First-principles data

crystal & case & theory & remark & result \\
\hline
monoclinic HfO$_{2}$(001) (aminated, bridging NH$_{2}$: 3.8 nm⁻², bridging OH: 3.8 nm⁻²) & reaction O-H* + MoF6 → O-MoF5* + HF, 1.06 nm² supercell & optB88-vdW//r²SCAN+rVV10 & r2SCAN+rVV10 missed its lab check on barriers; a lower path may exist; the slab has a lower form & E$_{TS}$ − E(separated reactants) -0.42 eV; greatest barrier out of a local minimum on the reaction path 0.88 eV \\
W(110), with half a layer of O in threefold hollows (2×1) & reaction [C4H9S]* + Ru(EtCp)2 → EtCp* + [C4H9S]Ru(EtCp) (Ru(EtCp)2 = bis(ethylcyclopentadienyl)ruthenium) at a full inhibitor layer of butanethiol (bound by BuSH → C4H9S* + ½ H2; 5.3 per nm²), less one molecule per cell,, 1.70 nm² cell & rev-vdW-DF2//r²SCAN+rVV10 & not checked against measurements; a lower path may exist; from a constrained structure, not a true saddle; the reference layer relaxed to a lower form & E$_{TS}$ − E(separated reactants) 4.26 eV; transition-state energy relative to the adsorbed state 4.91 eV \\
bare Ru(0001) & reaction Hf(NMe2)4 → C8H23HfN4* + H* (by C-H scission; Hf(NMe2)4 = tetrakis(dimethylamido)hafnium) at a full inhibitor layer of CF3C2H4SH (bound by CF3C2H4SH → C3H4SF3* + ½ H2; 5.7 per nm²), less one molecule per cell,, 1.57 nm² cell & optB88-vdW//r²SCAN+rVV10 & not checked against measurements; an unconfirmed saddle; the reference layer relaxed to a lower form & E$_{TS}$ − E(separated reactants) 0.97 eV; transition-state energy relative to the adsorbed state 1.72 eV; ΔE‡ shift of the TS level by the inhibitor (inhibited − uninhibited, best site on each) 3.70 eV \\